Calculated properties

intermetallic IrCo9 (P-6m2, hexagonal); PBEsol+DMFT; largest paramagnetic-state d-shell local moment at long times 0.728 Bohr magnetons; largest equal-time local magnetic moment of any d shell 1.615 Bohr magnetons